DFT results

[r2SCAN meta-GGA] Si: silicon with 1 As and 2 C added, and 2 Si removed, structure e7daf0: energy from the start = -2.16 eV
[PBEsol] HfO2: monoclinic HfO2 with 2 N and 1 O added, structure 6a8109: energy from the start = -0.50 eV